Calculated properties

| Formula | Symmetry | Case | expt. | Method | Remark | Electron effective mass [electron masses] |
|---|---|---|---|---|---|---|
| WSe₂ (tungsten diselenide) | P6̄m2 | - | - | DFT-LDA | - | 0.47 |
| CuMgAlSe₃ | Cm | - | - | DFT (PBEsol) | - | 0.13 |
| CBrAs | R3m | - | - | rVV10 | - | 0.96 |
| C₆H₄S₄ | P2₁/c | - | - | mTASK | doubtful | 1.19 |
| In2S3 | R-3c | -1% uniaxial strain along [11-20] | - | DFT (PBEsol) | - | 0.07 |
| ZnO (zinc oxide) | P3m1 | +2.4% biaxial strain in the (0001) plane | unstrained ZnO (hexagonal (C6v), P63mc): electron mass = 0.28 m_e (single crystal) | r²SCAN+D3(BJ) | - | 0.18 |
| Cs₄Au₂AsSb | Amm2 | - | - | r2SCAN meta-GGA | - | 0.47 |
| C₄₂F₂₈ | P1̄ | - | - | r²SCAN+D3(BJ) | doubtful | 9.11 |
| Ir₄P₄Se₃S | R3 | - | - | DFT (PBEsol) | - | 0.54 |
| CsHg2AlTe4 | I222 | - | - | HSE06 hybrid DFT | - | 0.26 |
| CH₃F | P2₁/c | - | - | rMS-RPBEl | - | 1.11 |
| Cd₄MgHgBe₂Te₈ | Imm2 | +3.6% shear strain between [001] and [010] | - | DFT (PBEsol) | - | 0.09 |
| WS₂ (tungsten disulfide) | P6̄m2 | - | - | r²SCAN+D3(BJ) | - | 0.64 |
| ordered In₀.₅Al₀.₅P | P4̄m2 | at 2 GPa | - | r2SCAN meta-GGA | - | 0.34 |
| GeBi₄S₇ | Cm | - | - | DFT-LDA | - | 0.20 |
| Ba₃CaHf₂Se₈ | P3̄m1 | - | - | TPSS | - | 0.43 |
| TiGe₂O₆ | P3̄1m | - | - | r2SCAN meta-GGA | - | 1.32 |
| CF₃I | Cmce | at 1.5 GPa | - | rVV10 | doubtful: the result may have an error that comes from the set-up or the analysis | 6.90 |
| HfZrPdS₆ | P1 | +1% biaxial strain in the (010) plane | - | HLE16 | doubtful | 0.63 |
| Cs3H2F | Immm | - | - | PBEsol+D3 | doubtful | 0.65 |
| Ag₃PS₄ (silver thiophosphate) | Pmn2₁ | -2.4% uniaxial strain along [010] | - | GLLB-SC | - | 0.23 |
| C3H8ClNO4 | P21/c | at 4 GPa | - | r²SCAN+D3(BJ) | - | 1.41 |
| CuCN (copper(I) cyanide) | P6mm | +1.2% biaxial strain in the (11-20) plane | - | SCAN+rVV10 | doubtful | 0.31 |
| BeMg2Te3 | Cmc21 | - | - | mBJ | - | 0.47 |